[DFT-PBEsol] 4H-SiC(0001) surface with each topmost Si atom terminated by one H, band of the antisymmetric C-H stretch of CH3 bonded to N (the 3rd highest in wavenumber of 3 such; 6 modes per cell) at the reacting site after the step Si-H* + Hf(NMe2)4 → Si-Hf(NMe2)3* + HNMe2, 1.0 nm² supercell (remark: the product may have lower forms): mean length of the bonds involved in the stretch = 1.112 Å